{"compound": "AuCoIn₂Sn₆", "space_group": "C2", "method": "DFT (PBEsol)", "mean distance from the Co site to its 8 nearest neighbours [Å]": 2.658}